DFT results

MgLa3S (space group Pmmm) by HISS (remark: without LO-TO splitting) → maximum zone-center phonon frequency (no LO-TO splitting) 331 cm⁻¹
CuInGa4Se8 (space group P-42m) by PBEsol (remark: without LO-TO splitting) → maximum zone-center phonon frequency (no LO-TO splitting) 285 cm⁻¹